crystal & symmetry & functional & r2SCAN electronic dielectric constant ε_∞ & experiment \\
\hline
Cs2ZrF6 (cesium hexafluorozirconate) & P-3m1 & r2SCAN, on the structure from r2SCAN & 2.25 & - \\
AgAuPS3 & C2 & r2SCAN, on the structure from r2SCAN+D4 & 7.34 & - \\
H6MgNiO6 & P1 & r2SCAN, on the structure from r2SCAN+rVV10 & 4.33 & - \\
chalcopyrite BCuSe2 & - & r2SCAN, on the structure from r2SCANh & 8.81 & - \\
CuB9N9I & P-6 & r2SCAN, on the structure from r2SCAN+rVV10 & 4.16 & - \\
sulvanite Cu3S4V & - & r2SCAN, on the structure from r2SCAN+rVV10 & 7.00 & - \\
HgIBr (mercury(II) bromide iodide) & P2_12_12_1 & r2SCAN, on the structure from r2SCAN+rVV10 & 4.61 & - \\
AsBe2Na2P & P4mm & r2SCAN, on the structure from HSEsol & 6.96 & - \\
GaN (gallium nitride) & P3m1 & r2SCAN, on the structure from r2SCANh & 5.42 & GaN (P63mc): electronic permittivity 5.5 \\
Cl2IO3Y3 & C2/m & r2SCAN, on the structure from r2SCAN+rVV10 & 3.77 & - \\
chalcopyrite-type CuN2P & - & r2SCAN, on the structure from r2SCANh & 6.01 & - \\
CuP3Rb2S9 & P1 & r2SCAN, on the structure from HSEsol & 3.57 & - \\
AuC3HgKN3 & C2/m & r2SCAN, on the structure from r2SCAN+rVV10 & 3.38 & - \\